At the LDA level, ScZnAlO4 (space group R3m) (-1.5% biaxial strain in the (0001) plane) shows a mean atomic volume of 10 Å³/atom.

According to r2SCAN, tetragonal SnCsIBr2 (space group P4/mmm) (-1% uniaxial strain along [110]) has a mean atomic volume of 43 Å³/atom.

According to r2SCAN, orthorhombic ordered AlTe0.5S0.5 (space group Fmmm) has a mean atomic volume of 26 Å³/atom.

According to PBEsol, hexagonal AlTa (space group P-6m2) has a mean atomic volume of 17 Å³/atom.

According to PET-MAD-S 1.6+D3(BJ) (machine-learned potential), orthorhombic ordered MoS1.5Te0.5 (space group Imm2) (+0.8% uniaxial strain along [100]) has a mean atomic volume of 20 Å³/atom.

At the SCAN level, tetragonal TaSe4 (space group P4/mcc) shows a mean atomic volume of 23 Å³/atom.

According to PBE, monoclinic Pt3RuZr4Si4 (space group Pm) (+3% uniaxial strain along [010]) has a mean atomic volume of 17 Å³/atom.

According to PET-OMat-S+D3(BJ) (machine-learned potential), monoclinic AlGaO3 (space group Cm) (-2.25% biaxial strain in the (100) plane) has a mean atomic volume of 10 Å³/atom.